Computed values

Calculations on trigonal CsGeVCl6 (P312) with r²SCAN+U+rVV10 yield a μ_V of 1.78 μ_B.
With DFT-r2SCAN, we obtain for Ti3C2N (Immm) a second-order elastic constant C44 of 214 GPa, a second-order elastic constant C55 of 213 GPa and a second-order elastic constant C66 of 214 GPa.
With r²SCAN + spin-orbit coupling, we obtain for monoclinic Tl2SeS4 (C2/m) a spin-splitting energy ΔE (VB) of 0.00 meV, a valence-band spin-splitting strength αv of 0.00 eV Å, a spin splitting of the conduction band of 0.00 meV and a spin-splitting strength α in the conduction band of 0.00 eV Å.
With r²SCAN+rVV10, we obtain for KAg2NbSe4 (Ama2) an EFG tensor eigenvalue Vzz for K of -0.89 ×10²¹ V/m², an electric field gradient asymmetry η at the potassium nucleus of 0.47, a magnitude of e²qQ/h at the K site of 1.30 MHz, a highest-frequency K NQR line of 0.672 MHz, an EFG tensor eigenvalue Vzz for Nb of -1.71 ×10²¹ V/m² and an electric field gradient asymmetry η at the niobium nucleus of 0.05.
With DFT-r2SCAN, we obtain for orthorhombic Pt5Ga3 intermetallic (Pbam) a density of states at the Fermi level with spin-orbit coupling of 0.30 per eV per atom.
Calculations on tetragonal Sr3Sc2O5Cl2 (I4/mmm) with DFT-r2SCAN yield an effective hole mass parallel to the ab plane of 1.2 m0.
With DFT-r2SCAN, we obtain for tetragonal Sc5NiPd4 intermetallic (P4/mmm) a bulk modulus of 120 GPa.
With DFT-r2SCAN, we obtain for tetragonal CmZnAl3 (I4mm) a ħω_p of 3.41 eV, a root-mean-square Fermi velocity of 4.87 ×10⁵ m/s, a resistivity–mean free path product (ρλ) of 22.4 ×10⁻¹⁶ Ω m², an ωp,min of 3.40 eV, a highest plasma frequency ωp in any direction of 3.43 eV and a ρ0λ along the best axis of 22.3 ×10⁻¹⁶ Ω m².